Q: What does RPBE + harmonic transition-state theory on rescaled rev-vdW-DF2 geometries and vibrations give for outward diffusion of N at the Al-terminated Al3Ti(110) surface (1.4 N atoms/nm², from its most stable site 2.15 to 5 Å deep to that up to 2.15 Å deep) (remark: not checked against measurements)?
A: The rate constant at 200 °C expressed as log₁₀(k/s⁻¹) is 0.8, the rate constant at 300 °C expressed as log₁₀(k/s⁻¹) is 2.9 and the rate constant at 400 °C expressed as log₁₀(k/s⁻¹) is 4.4.

Task: estimate the TASK result for near-interfacial O_i defect in an a-HfO2/a-Al2O3 stack (0.9 Å into the amorphous HfO2 from interface 1, bonded to 1 Hf + 1 O at charge +2, bonded to 2 Al + 1 Hf at charge -2) (remark: one site in one model; includes a wider rearrangement of the stack; not converged with the cell's size; its depth differs with its charge; the same calculation in HSE06 missed its lab check).
Answer: Hubbard U of the defect level, U_eff, with q = 0 as the middle charge state -0.10 eV and Hubbard U of the defect level, U_eff, with q = -1 as the middle charge state -0.05 eV

Q: What does r2SCAN give for Pd migration by the vacancy mechanism in WC (P-6m2) (on W's site, paired with a vacancy of W) (remark: this method missed its lab check)?
A: The activation energy for diffusion with a frozen-in vacancy concentration is 3.00 eV.

Task: estimate the r²SCAN+rVV10 result for rock salt ZnO with Ca on 16.7% of the cation sites (stress-free, one quasi-random Zn40Ca8O48 cell) (remark: not checked against measurements).
Answer: a lattice parameter 4.345 Å

Task: estimate the PBEsol on rescaled r²SCAN geometries result for a freestanding (10-10) thin film (t = 1.11 nm) of trigonal Al3Ni2 (P-3m1) (10 atomic layers, both faces Al-terminated) (remark: this method missed its lab check on elements' work functions).
Answer: work function 4.01 eV

Task: estimate the r2SCAN result for Be on Ga's site next to a vacancy of O in β-Ga2O3 (C2/m) (charge +1, on the O site with 3 Ga at 1.84 to 1.94 Å and the Ga site with 4 O at 1.84 to 1.87 Å) (remark: such values missed their lab check).
Answer: initial-state O 1s core-level binding-energy shift relative to the perfect crystal, averaged over 2 atoms 1.9 Å from the defect center -0.05 eV, initial-state O 1s core-level binding energy shift relative to the pristine crystal for an atom 2.2 Å from the defect center -0.20 eV, initial-state O 1s core-level binding-energy shift relative to the perfect crystal, averaged over 2 atoms 3.1 Å from the defect center 0.61 eV, initial-state O 1s core-level binding energy shift relative to the pristine crystal for an atom 3.7 Å from the defect center 0.92 eV, initial-state O 1s core-level binding-energy shift relative to the perfect crystal, averaged over 2 atoms 3.8 Å from the defect center 0.55 eV and initial-state O 1s core-level binding energy shift relative to the pristine crystal for an atom 3.9 Å from the defect center 0.26 eV

Q: What does HSE06 on r²SCAN geometries give for an O atom (bonded to 3 Ga; 2.80 Å from the defect) at an O vacancy (charge +2; the missing O was bonded to 1 In and 2 Ga; nearest metals Ga at 2.2 Å, In at 2.3 Å, Ga at 2.7 Å, Ga at 2.9 Å and Ga at 3.3 Å) in a-In-Ga-O (cation ratio In:Ga = 1:5) (remark: such values missed their lab check; a learned potential made the glass)?
A: The nuclear quadrupole coupling constant C_Q of ¹⁷O is 4.83 MHz.

Task: estimate the r2SCAN result for an In atom (neighbours O at 2.09, 2.10, 2.11, 2.24 and 2.42 Å; nearest metal Ga at 3.05 Å; 3.4 Å from the defect) at interstitial H (charge +1; as a hydroxyl; nearest metals Zn at 2.4 Å, Zn at 2.4 Å, Zn at 2.7 Å, In at 2.8 Å and Ga at 2.9 Å) in a-InGaZnO4 (low density, 5.24 g/cc) (remark: such values missed their lab check, which had only other elements; a learned potential made the glass; includes a lasting rearrangement of the glass).
Answer: C_Q(¹¹⁵In) 358 MHz and electric field gradient asymmetry parameter 0.34

Task: estimate the HISS result for the H_i defect in zinc-blende CdTe (F-43m) (net spin 1 μB at charge 0 and 0 μB at charge -1) (remark: one charge is never the lowest (negative U); such values missed their lab check).
Answer: vertical optical ionization energy, electron to the conduction band, initial charge state -1 1.71 eV and vertical emission energy for radiative capture of a hole by the defect in charge state -1 0.14 eV

Task: estimate the r²SCAN with HSE06 band edges result for the Ba_Ti defect in tausonite (TiSrO3) (remark: the host's gap is unsure; the carriers probably lie mostly on the host's atoms).
Answer: (0/-2) level relative to the valence band maximum 1.48 eV and (0/-2) level's depth below the conduction band minimum 1.86 eV

Task: estimate the r2SCAN result for the Cd_Ge defect in tetragonal GeO2 (net spin 2 μB at charge 0 and 1 μB at charge -1) (remark: from an extrapolated curve; such barriers missed their lab check, and real ones can be far lower).
Answer: classical electron trapping barrier from configuration-coordinate potential energy curves, defect charge 0 before capture 1.15 eV, non-radiative electron-capture barrier by Marcus theory, starting from charge state 0 1.37 eV, classical activation energy for hole capture at charge -1, from the CC diagram 0.06 eV and Marcus-theory energy barrier to hole capture, initial charge -1 0.07 eV

Task: estimate the LAK on r²SCAN geometries result for an O atom (neighbours Zn at 1.92 Å (which has 4 O), Zn at 2.00 Å (4 O), In at 2.09 Å (5 O), Zn at 2.50 Å (4 O); 3.13 Å from the defect) at interstitial H (charge -1; as H on metal; nearest metals Zn at 1.6 Å, Ga at 2.9 Å, In at 3.0 Å, Zn at 3.0 Å and In at 3.5 Å) in amorphous multicomponent oxide with In, Ga and Zn cations in a mole ratio of 2:1:2 (remark: such values missed their lab check; a learned potential made the glass; usually not the lowest form at this charge; the sign means little, as η is near 1).
Answer: nuclear quadrupole coupling constant C_Q of ¹⁷O -3.28 MHz and electric field gradient asymmetry parameter 0.89

Task: estimate the r2SCAN result for an O atom (bonded to 3 Zn; 2.74 Å from the defect) at an O vacancy (charge 0; the missing O was bonded to 4 Zn; nearest metals Zn at 1.6 Å, Zn at 1.8 Å, Zn at 1.8 Å, Zn at 2.9 Å and Zn at 3.1 Å) in amorphous multicomponent oxide with In, Ga and Zn cations in a mole ratio of 1:3:6 (remark: not checked against measurements; a learned potential made the glass; with the core hole its sign may differ).
Answer: initial-state oxygen 1s core-electron binding energy minus its mean value in the film without defects -0.66 eV and initial-state chemical shift of the O 1s XPS binding energy from the same atom's defect-free value -0.19 eV

Task: estimate the RPBE//rev-vdW-DF2 result for the reaction Sc(MeCp)3* → Sc(cyclo[C(CH2)CHCHCHCH])(MeCp)2* + H* on Al/Sc-terminated Al3Sc(111) precovered with 2.5 CH3CH(CH2)CH3 per nm² (2.03 nm² cell) (remark: the surface itself rearranges; the layer rearranges into a higher form than its reference, and a lower one may exist; the reactant is unbound in this method, so this means little).
Answer: activation energy (Ea) relative to the adsorbed reactant state 1.90 eV

Task: estimate the PBEsol on HSE06 geometries result for Li_Al–Ge_Al in wurtzite AlN (P63mc) (charge +1, spin 1, about C1 symmetry, nucleus: Al with 4 N at 1.86 to 1.90 Å, 4.61 Å from the atom with the most spin) (remark: the ground state is unsure).
Answer: ²⁷Al nuclear quadrupole coupling constant (NQCC) -3.84 MHz and integrated spin magnetization in the atom's Voronoi volume 0.001 electrons

Task: estimate the optB86b-vdW on r²SCAN geometries result for Mg dissolved in cubic HfC (Fm-3m) (rich limits set by the pure elements or spontaneous vacancies, ignoring other compounds) (remark: not checked against measurements).
Answer: Hf-rich equilibrium activation enthalpy of interstitial diffusion, with its most stable site as the zero of energy 5.43 eV and C-rich equilibrium activation enthalpy of interstitial diffusion, with its most stable site as the zero of energy 6.85 eV